Calculated properties

formula  symmetry  system  method  result
AlZr  P4/nmm  lattice fixed to that of MgZr  r2SCAN  mean distance to the nearest neighbour 2.975 Å
Al2TaC3  P-3m1  lattice fixed to that of Zr2TaC3  PBEsol  mean distance to the nearest neighbour 2.251 Å; mean distance from the Al site to its 6 nearest neighbours 2.316 Å
NiCu2In  P4/mmm  lattice fixed to that of NiCu2Al  r2SCAN  mean distance to the nearest neighbour 2.503 Å; mean distance from the In site to its 12 nearest neighbours 2.544 Å
YHBr2  P6_3/mmc  under biaxial strain of +2.4% in the (0001) plane, other dimensions fixed  r2SCAN+D3(BJ)  mean distance to the nearest neighbour 2.598 Å; shortest distance from Br to its first shell of neighbours 2.939 Å; longest distance from Br to its first shell of neighbours 2.939 Å
MnNbAl  P63/mmc  on the lattice of TiNbAl  r2SCAN  mean distance to the nearest neighbour 2.682 Å; mean distance from the Mn site to its 11 nearest neighbours 2.851 Å
rock-salt InN  Fm-3m  uniaxially strained by +3% along [110], zero transverse strain  HSE06  mean distance to the nearest neighbour 2.319 Å; shortest distance from In to its first shell of neighbours 2.319 Å; longest distance from In to its first shell of neighbours 2.354 Å
YPb2SbO6  C2/m  +3% shear strain between [001] and [010]  HSE06  mean distance to the nearest neighbour 2.121 Å; shortest distance from O to its first shell of neighbours 1.971 Å; longest distance from O to its first shell of neighbours 2.280 Å
B1 SrO  -  under biaxial strain of +1.6% in the (001) plane, other dimensions fixed  r2SCAN  mean distance to the nearest neighbour 2.580 Å; shortest distance from O to its first shell of neighbours 2.580 Å; longest distance from O to its first shell of neighbours 2.621 Å
Sr2ScNbO6  Fm-3m  lattice fixed to that of Ba2ScNbO6  HSE06  mean distance to the nearest neighbour 2.187 Å; mean distance from the Sr site to its 12 nearest neighbours 2.904 Å
Ge2S3  R-3  +2% uniaxial strain along [0001], other dimensions held  r2SCAN+rVV10  mean distance to the nearest neighbour 2.404 Å; shortest distance from S to its first shell of neighbours 2.395 Å; longest distance from S to its first shell of neighbours 2.438 Å
CuCNS  P63mc  +1.8% shear strain between [0001] and [1-100]  r2SCAN  mean distance to the nearest neighbour 1.469 Å; shortest distance from Cu to its first shell of neighbours 1.884 Å; longest distance from Cu to its first shell of neighbours 1.884 Å
Al5N2As3  Imm2  lattice fixed to that of Ga5N2As3  r2SCAN  mean distance to the nearest neighbour 2.107 Å; mean distance from the Al site to its first shell of neighbours 2.012 Å
CrVO4-type GaPO4  -  lattice fixed to that of AlPO4  r2SCAN  mean distance to the nearest neighbour 1.582 Å; mean distance from the Ga site to its 6 nearest neighbours 1.955 Å
MoSi2-type Zr2Pd  I4/mmm  [110], [001] shear strain component = +4.5%  r2SCAN  mean distance to the nearest neighbour 2.821 Å; shortest distance from Zr to its first shell of neighbours 2.821 Å; longest distance from Zr to its first shell of neighbours 3.702 Å
BeCdSe2  P-4m2  on the lattice of BeZnSe2  r2SCAN  mean distance to the nearest neighbour 2.275 Å; mean distance from the Cd site to its 4 nearest neighbours 2.521 Å
Sc6SiGeC2  Fm-3m  +1.6% biaxial strain in the (001) plane, other dimensions held  r2SCAN  mean distance to the nearest neighbour 2.415 Å; shortest distance from Si to its first shell of neighbours 3.154 Å; longest distance from Si to its first shell of neighbours 3.179 Å